Formula; Symmetry; Case; Theory; Mean atomic volume [A^3/atom]
Sr2ZrTiO6; Fm-3m; uniaxial strain ∥ [001]: -2%; DFT (r2SCAN); 12.9